| crystal | case | functional | remark | Cu 2p3/2 core-level binding energy relative to EF (calibrated against one experimental peak) [eV] | ΔEB(Cu 2p3/2) relative to the substrate line [eV] |
|---|---|---|---|---|---|
| pristine copper (111) substrate | surface Cu atom (bonded to 9 Cu, and to 2 C of the adsorbate; 0.2 Å above the adsorbate-free surface's top heavy atom) beside intact adsorbed (1,3-cyclohexadiene)(methylcyclopentadienyl)iridium, coverage 0.67 per nm² | RPBE ΔSCF on r2SCAN+rVV10 geometries | its lab check passed, but had no case like this; partly dissociated, with a bond stretched by over 18% | 932.74 | -0.07 |